Simulation summary

barium trisulfide (BaS$_{3}$) (P$\bar{4}$2$_{1}$m), p-type transport | r2SCAN + spin-orbit coupling | 300 K Seebeck coefficient when doped to 1e+18 carriers per cubic centimeter 585 μV K⁻¹ | 300 K Seebeck coefficient when doped to 1e+19 carriers per cubic centimeter 389 μV K⁻¹ | 300 K Seebeck coefficient when doped to 1e+20 carriers per cubic centimeter 210 μV K⁻¹ | 300 K Seebeck coefficient when doped to 1e+21 carriers per cubic centimeter 87 μV K⁻¹
ZnIn2GeN4 (I-42m), holes | r2SCAN + spin-orbit coupling (remark: The undoped crystal's own electrons and holes change the coefficient by 10 μV/K or more up to 10¹⁹ per cm³ at 900 K, and the second set's often at heavier doping and lower temperature too. Those values hang on the gap, and on giving electrons and holes the same relaxation time. r2SCAN usually makes a gap too narrow. HSE06 gives these bands a gap of 1.54 eV) | 300 K Seebeck coefficient when doped to 1e+18 carriers per cubic centimeter 613 μV K⁻¹ | 300 K Seebeck coefficient when doped to 1e+19 carriers per cubic centimeter 417 μV K⁻¹ | 300 K Seebeck coefficient when doped to 1e+20 carriers per cubic centimeter 238 μV K⁻¹ | 300 K Seebeck coefficient when doped to 1e+21 carriers per cubic centimeter 110 μV K⁻¹
Ba$_{4}$O$_{10}$Sn$_{3}$ (I4/mmm), conduction electrons | r2SCAN + spin-orbit coupling | 300 K Seebeck coefficient when doped to 1e+18 carriers per cubic centimeter -367 μV K⁻¹ | 300 K Seebeck coefficient when doped to 1e+19 carriers per cubic centimeter -182 μV K⁻¹ | 300 K Seebeck coefficient when doped to 1e+20 carriers per cubic centimeter -54 μV K⁻¹
BaSb$_{2}$Sr$_{2}$ (P$\bar{3}$m1), p-type transport | r2SCAN + spin-orbit coupling (remark: The undoped crystal's own electrons and holes change the coefficient by 10 μV/K or more up to 10¹⁸ per cm³ at 900 K, and the second set's often at heavier doping and lower temperature too. Those values hang on the gap, and on giving electrons and holes the same relaxation time. r2SCAN usually makes a gap too narrow. HSE06 gives these bands a gap of 1.58 eV) | 300 K Seebeck coefficient when doped to 1e+18 carriers per cubic centimeter 521 μV K⁻¹ | 300 K Seebeck coefficient when doped to 1e+19 carriers per cubic centimeter 325 μV K⁻¹ | 300 K Seebeck coefficient when doped to 1e+20 carriers per cubic centimeter 154 μV K⁻¹ | 300 K Seebeck coefficient when doped to 1e+21 carriers per cubic centimeter 83 μV K⁻¹
bismuth tungstate (Bi$_{2}$WO$_{6}$) (C2/m), conduction electrons | HSE06 + spin-orbit coupling | 300 K Seebeck coefficient when doped to 1e+18 carriers per cubic centimeter -669 μV K⁻¹ | 300 K Seebeck coefficient when doped to 1e+19 carriers per cubic centimeter -471 μV K⁻¹ | 300 K Seebeck coefficient when doped to 1e+20 carriers per cubic centimeter -276 μV K⁻¹ | 300 K Seebeck coefficient when doped to 1e+21 carriers per cubic centimeter -87 μV K⁻¹
LaO$_{9}$Ta$_{3}$ (Pnma), conduction electrons | HSE06 + spin-orbit coupling | 300 K Seebeck coefficient when doped to 1e+18 carriers per cubic centimeter -675 μV K⁻¹ | 300 K Seebeck coefficient when doped to 1e+19 carriers per cubic centimeter -476 μV K⁻¹ | 300 K Seebeck coefficient when doped to 1e+20 carriers per cubic centimeter -278 μV K⁻¹ | 300 K Seebeck coefficient when doped to 1e+21 carriers per cubic centimeter -79 μV K⁻¹
Ag$_{2}$F$_{6}$MgSr (P2$_{1}$/c), p-type transport | r2SCAN + spin-orbit coupling (remark: The holes are so heavy that they may hop rather than move in bands, which the calculation assumes) | 300 K Seebeck coefficient when doped to 1e+18 carriers per cubic centimeter 795 μV K⁻¹ | 300 K Seebeck coefficient when doped to 1e+19 carriers per cubic centimeter 597 μV K⁻¹ | 300 K Seebeck coefficient when doped to 1e+20 carriers per cubic centimeter 399 μV K⁻¹ | 300 K Seebeck coefficient when doped to 1e+21 carriers per cubic centimeter 200 μV K⁻¹
AgCd$_{2}$GaS$_{4}$ (I$\bar{4}$2m), conduction electrons | r2SCAN + spin-orbit coupling | 300 K Seebeck coefficient when doped to 1e+18 carriers per cubic centimeter -268 μV K⁻¹ | 300 K Seebeck coefficient when doped to 1e+19 carriers per cubic centimeter -103 μV K⁻¹ | 300 K Seebeck coefficient when doped to 1e+20 carriers per cubic centimeter -28 μV K⁻¹
Al$_{2}$B$_{2}$CaO$_{7}$ (R$\bar{3}$c), conduction electrons | r2SCAN + spin-orbit coupling | 300 K Seebeck coefficient when doped to 1e+18 carriers per cubic centimeter -416 μV K⁻¹ | 300 K Seebeck coefficient when doped to 1e+19 carriers per cubic centimeter -224 μV K⁻¹ | 300 K Seebeck coefficient when doped to 1e+20 carriers per cubic centimeter -73 μV K⁻¹
bismuth orthosilicate (Bi$_{4}$Si$_{3}$O$_{12}$) (I$\bar{4}$3d), p-type transport | r2SCAN + spin-orbit coupling | 300 K Seebeck coefficient when doped to 1e+18 carriers per cubic centimeter 615 μV K⁻¹ | 300 K Seebeck coefficient when doped to 1e+19 carriers per cubic centimeter 417 μV K⁻¹ | 300 K Seebeck coefficient when doped to 1e+20 carriers per cubic centimeter 226 μV K⁻¹ | 300 K Seebeck coefficient when doped to 1e+21 carriers per cubic centimeter 75 μV K⁻¹
Cu$_{4}$Sn$_{2}$Sr (I4/mcm), conduction electrons | r2SCAN + spin-orbit coupling (remark: The undoped crystal's own electrons and holes change the coefficient by 10 μV/K or more up to 10²¹ per cm³ at 300 K, up to 10²¹ at 600 K and up to 10²¹ at 900 K, and the second set's often at heavier doping and lower temperature too. Those values, of which some even have their sign reversed, hang on the overlap, and on giving electrons and holes the same relaxation time. r2SCAN can close a real gap) | 300 K Seebeck coefficient when doped to 1e+18 carriers per cubic centimeter -1 μV K⁻¹ | 300 K Seebeck coefficient when doped to 1e+19 carriers per cubic centimeter -1 μV K⁻¹ | 300 K Seebeck coefficient when doped to 1e+20 carriers per cubic centimeter -1 μV K⁻¹ | 300 K Seebeck coefficient when doped to 1e+21 carriers per cubic centimeter 2 μV K⁻¹
niobium oxytrichloride (NbOCl$_{3}$) (P$\bar{4}$2$_{1}$m), conduction electrons | HSE06 + spin-orbit coupling (remark: The electrons are so heavy that they may hop rather than move in bands, which the calculation assumes) | 300 K Seebeck coefficient when doped to 1e+18 carriers per cubic centimeter -772 μV K⁻¹ | 300 K Seebeck coefficient when doped to 1e+19 carriers per cubic centimeter -574 μV K⁻¹ | 300 K Seebeck coefficient when doped to 1e+20 carriers per cubic centimeter -376 μV K⁻¹ | 300 K Seebeck coefficient when doped to 1e+21 carriers per cubic centimeter -183 μV K⁻¹
Ba$_{3}$CaO$_{6}$Pd (R$\bar{3}$c), p-type transport | r2SCAN + spin-orbit coupling | 300 K Seebeck coefficient when doped to 1e+18 carriers per cubic centimeter 606 μV K⁻¹ | 300 K Seebeck coefficient when doped to 1e+19 carriers per cubic centimeter 409 μV K⁻¹ | 300 K Seebeck coefficient when doped to 1e+20 carriers per cubic centimeter 218 μV K⁻¹ | 300 K Seebeck coefficient when doped to 1e+21 carriers per cubic centimeter 69 μV K⁻¹
TbCu₄In (F-43m, #216), conduction-band electrons | HSE06 hybrid DFT | 300 K Seebeck coefficient when doped to 1e+18 carriers per cubic centimeter 9 μV K⁻¹ | 300 K Seebeck coefficient when doped to 1e+19 carriers per cubic centimeter 1 μV K⁻¹ | 300 K Seebeck coefficient when doped to 1e+20 carriers per cubic centimeter -35 μV K⁻¹
mercuric iodate (Hg(IO$_{3}$)$_{2}$) (P2$_{1}$), conduction electrons | r2SCAN + spin-orbit coupling | 300 K Seebeck coefficient when doped to 1e+18 carriers per cubic centimeter -576 μV K⁻¹ | 300 K Seebeck coefficient when doped to 1e+19 carriers per cubic centimeter -379 μV K⁻¹ | 300 K Seebeck coefficient when doped to 1e+20 carriers per cubic centimeter -195 μV K⁻¹ | 300 K Seebeck coefficient when doped to 1e+21 carriers per cubic centimeter -64 μV K⁻¹
triclinic niobium trisulfide, p-type transport | r2SCAN + spin-orbit coupling (remark: The undoped crystal's own electrons and holes change the coefficient by 10 μV/K or more up to 10¹⁹ per cm³ at 600 K and up to 10²⁰ at 900 K, and the second set's often at heavier doping and lower temperature too. Those values, of which some even have their sign reversed, hang on the gap, and on giving electrons and holes the same relaxation time. r2SCAN usually makes a gap too narrow. HSE06 gives these bands a gap of 1.09 eV) | 300 K Seebeck coefficient when doped to 1e+18 carriers per cubic centimeter 682 μV K⁻¹ | 300 K Seebeck coefficient when doped to 1e+19 carriers per cubic centimeter 484 μV K⁻¹ | 300 K Seebeck coefficient when doped to 1e+20 carriers per cubic centimeter 287 μV K⁻¹ | 300 K Seebeck coefficient when doped to 1e+21 carriers per cubic centimeter 102 μV K⁻¹